First-principles data

| Formula | Space group | Case | Method | Result | measured |
|---|---|---|---|---|---|
| Sr2Y2O2S3 | C2/m | on the lattice of Sr2Bi2O2S3 | r2SCAN | theoretical energy gap 2.69 eV | - |
| BiMnO3 | R3m | - | optB88-vdW | density of states N(E) averaged over approximately E_F ± 0.2 eV 0.129 states/eV per atom; near-E_F spin polarization 98.06 %; max. atomic spin moment m_s 3.595 Bohr magnetons | BiMnO3 (monoclinic perovskite, C2): ordered moment 3.2 μB (for Mn, 20 K, neutron powder diffraction) |